Simulation summary

Task: estimate the PBEsol result for orthorhombic HfTa [#65].
Answer: density 15.54 g/cm³, mean distance to the nearest neighbour 2.912 Å, lattice constant a 3.348 Å, lattice constant b 4.766 Å, lattice constant c 4.816 Å and mean distance from the Hf site to its 8 nearest neighbours 2.922 Å

Q: What does PBE+D3(BJ) give for tetragonal AuGaSe$_2$ [#129]?
A: The formation energy is -0.23 eV per atom.